Computed values

| Compound | Method | Result |
|---|---|---|
| TiNiSn(110) (F-43m)/InP(110) (F-43m) junction | r²SCAN+rVV10 | interfacial work of separation 2.56 J/m²; shortest interatomic distance across the interface 2.21 Å; interface dipole 0.0606 eV |
| film of Os(0001) on Y2SiO5(001) | r²SCAN+rVV10 with HSE06 band edges | n-type Schottky barrier height 3.51 eV |
| NaMgAs(001) (P4/nmm) deposited on GeTe(11-20) (R3m) | r²SCAN+rVV10 with HSE06 band edges | VBO (NaMgAs − GeTe) -0.246 eV; CBO (NaMgAs − GeTe) 0.804 eV |
| Fm-3m KH(100) on Pnma Sb2S3(100) | r²SCAN+rVV10 | interfacial work of separation 0.282 J/m²; shortest interatomic distance across the interface 1.88 Å; interface dipole -1.46 eV |